First-principles data

* TiSi2 on Si(001), with segregated Ag: DFT-r2SCAN interface energy 1.53 J/m²
* interface between Nb6C5 and Ga2AsSb(110): DFT-r2SCAN interface energy 1.45 J/m²
* YB2 on β-Ga2O3(100): DFT-r2SCAN interface energy -2.63 J/m²
* PtSi on AlAs(110): DFT-r2SCAN interface energy 0.75 J/m²
* interface between V3Si and Cd2SeTe(110): DFT-r2SCAN interface energy 0.96 J/m²
* HfGa3 on Ge(001): DFT-r2SCAN interface energy 1.09 J/m²
* interface between YZn and ZnS(001): DFT-r2SCAN interface energy -1.44 J/m²
* interface between Zr3Cu4Si2 and Si(111): DFT-r2SCAN interface energy 0.53 J/m²
* interface between La3In and diamond(110): DFT-r2SCAN interface energy 3.34 J/m²
* GdSi on Si(001), with segregated H: DFT-r2SCAN interface energy 0.66 J/m²
* interface between NbZn3 and c-BN(001): DFT-r2SCAN interface energy 4.23 J/m²
* interface between PdCu and Si(111): DFT-r2SCAN interface energy -0.88 J/m²